Cd1 Mg1 S3 Te1 Zn2 [Cm, No. 8]
functional: DD-RSH-CAM
theoretical band gap E_g: 2.61 eV

Ca1 Mg1 O2 [Pmmn, No. 59], +2.4% equibiaxial strain in (001)
functional: DD-RSH-CAM
theoretical band gap E_g: 7.22 eV

Sc1 Zn2 [P6/mmm, No. 191]
functional: GGA-PBEsol
remark: without LO-TO splitting
highest phonon wavenumber at q = 0 (without LO–TO splitting): 228 1/cm

At6 H3 La1 Sc2 [Cm, No. 8], in the LaSc₂F₃At₆ lattice
functional: HSE06+D3(BJ)
wavenumber of the lowest-lying optical phonon at the Brillouin zone centre (negative if imaginary): -30.98 1/cm